Simulation summary

LAK + Boltzmann transport with a constant relaxation time gives Hf3Ge2 (P4/mbm) (crystal structure from r2SCAN) (remark: the same calculation in r2SCAN missed its lab check on Hall coefficients for a constant mean free path; a component's sign depends on the scattering that is assumed) an ordinary low-field Hall coefficient RH for B ∥ a at 295 K (negative for electrons) of -0.246 ×10⁻¹⁰ m³/C, an ordinary weak-field Hall coefficient at 295 K with the field along the c axis (negative for electron-like carriers) of 4.74 ×10⁻¹⁰ m³/C and an ordinary RH at 295 K (low-field limit, directional average, negative if electron-like) of 1.42 ×10⁻¹⁰ m³/C.
LAK + Boltzmann transport with a constant mean free path gives ZrPd (Cmcm) (geometry optimized at the r²SCAN level, axis convention a < c < b) (remark: the same calculation in r2SCAN missed its lab check; the lattice has imaginary phonons at 295 K in one or more functionals) an ordinary low-field Hall coefficient RH for B ∥ a at 295 K (negative for electrons) of -3.98 ×10⁻¹⁰ m³/C, a low-field ordinary Hall constant at 295 K for a field applied along the b direction (positive if hole-like) of 0.916 ×10⁻¹⁰ m³/C, an ordinary weak-field Hall coefficient at 295 K with the field along the c axis (negative for electron-like carriers) of -3.85 ×10⁻¹⁰ m³/C and an ordinary RH at 295 K (low-field limit, directional average, negative if electron-like) of -2.31 ×10⁻¹⁰ m³/C.
r²SCAN + Boltzmann transport with a constant mean free path gives NaZnSb (P4/nmm) (r2SCAN structure) (remark: this method missed its lab check; it has a gap, or nearly one, in some functional, so may be no metal; so anisotropic that a polycrystal's value can lie far from the mean) an ordinary low-field Hall coefficient RH for B ∥ a at 295 K (negative for electrons) of 319 ×10⁻¹⁰ m³/C, an ordinary weak-field Hall coefficient at 295 K with the field along the c axis (negative for electron-like carriers) of -47.7 ×10⁻¹⁰ m³/C and an ordinary RH at 295 K (low-field limit, directional average, negative if electron-like) of 197 ×10⁻¹⁰ m³/C.
r²SCAN + spin-orbit coupling + Boltzmann transport with a constant mean free path predicts that shandite-type Pd3Pb2Se2 (crystal structure from r2SCAN) (remark: the same calculation in r2SCAN missed its lab check; the mean Hall coefficient's sign depends on the scattering that is assumed) has an ordinary low-field Hall coefficient RH for B ∥ a at 295 K (negative for electrons) of -4.06 ×10⁻¹⁰ m³/C, an ordinary weak-field Hall coefficient at 295 K with the field along the c axis (negative for electron-like carriers) of 13.3 ×10⁻¹⁰ m³/C and an ordinary RH at 295 K (low-field limit, directional average, negative if electron-like) of 1.73 ×10⁻¹⁰ m³/C.